Computed values

According to DFT-PBEsol, Mg₃CdS₂Se₂ (space group Cmm2, no. 35) has a bulk modulus B of 54 GPa. According to DFT-PBEsol, a neutral Cu interstitial in Mg3Se2Te (space group P-3m1) (54-atom cell, from the pure elements) (remark: doubtful) has an E_form of 0.98 eV.